DFT results

Calculations on the (210) surface of ordered InSb$_{0.25}$As$_{0.75}$ (space group P$\bar{4}$3m, #215) with r²SCAN+rVV10 yield a surface energy of 0.79 J/m2.
Calculations on LiSbTeO$_{6}$ (space group R3, #146) with r²SCAN yield a formation energy of -1.44 eV/atom.
Calculations on AuAs$_{2}$ (space group C2/c, #15) with r²SCAN with the coupling to phonons yield a Sommerfeld coefficient γ in r2SCAN of 4.89 mJ/(mol K²).
Calculations on ThHf$_{2}$N$_{4}$ (space group Cmcm, #63) with r²SCAN+rVV10 yield a shear modulus of 133 GPa and a Young's modulus of 334 GPa.
With r²SCAN, we obtain for Ni$_{7}$GaAs$_{2}$ (space group I4/mmm, #139) a formation energy of -0.25 eV/atom.
Calculations on SrBi4S7 (space group Cm) with r²SCAN+rVV10 yield a volume of 26.4 Å³/atom.
With r²SCAN+rVV10, we obtain for Hg$_{3}$ZrS$_{2}$Cl$_{6}$ (space group P2$_{1}$/c, #14) a magnetic moment of 0.00 μB/atom.
With r²SCAN+D4, we obtain for TiTaSe$_{4}$ (space group P2/m, #10) a calculated band gap of 0.00 eV.
Calculations on Au2V2O7 (space group P-1) with r²SCAN+U yield a density of 5.79 g/cm³ and an energy above competing phases of 81 meV/atom.
With r²SCAN, we obtain for Na$_{2}$CdIn (space group F$\bar{4}$3m, #216) (spin-orbit: if heavy) a phonon-limited resistivity at 300 K along the best direction in r2SCAN, with any correction for spin-orbit coupling of 16.41 μΩ cm, a ratio of the highest to the lowest resistivity by direction in r2SCAN, with any correction for spin-orbit coupling of 1.00, a phonon-limited resistivity at 77 K by Ziman's formula in r2SCAN, with any correction for spin-orbit coupling of 3.59 μΩ cm, a rise of the phonon-limited resistivity with temperature at 300 K in r2SCAN, with any correction for spin-orbit coupling of 0.342 % per K, a Drude lifetime of the electrons at 300 K in r2SCAN, with any correction for spin-orbit coupling of 10.9 fs and a plasma energy in r2SCAN, with any correction for spin-orbit coupling of 5.22 eV.
Calculations on MnReF$_{6}$ (space group R$\bar{3}$, #148) with r²SCAN+U yield a density of 5.20 g/cm³ and an energy above competing phases of -51 meV/atom.
Calculations on Ba$_{2}$Ca$_{2}$Bi$_{2}$S (space group I4/mmm, #139) with HSE06 yield a formation energy of -1.48 eV/atom.